Simulation summary

compound & symmetry & theory & calculated Eg^SOC [eV] \\
\hline
Pd2IrS2 & Ibam & r2SCAN & 0.00 \\